Simulation summary

At the MACE-MPA-0 (machine-learned potential) level, In2BiSe [R-3m] (on the lattice of In2BiTe) shows a modulus of rigidity (Hill average) of 8.25 GPa, an aggregate Young's modulus Y (VRH) of 22.40 GPa, a second-order elastic constant C11 of 34.90 GPa, a second-order elastic constant C12 of 23.35 GPa, a second-order elastic constant C13 of 21.37 GPa and a second-order elastic constant C33 of 34.43 GPa.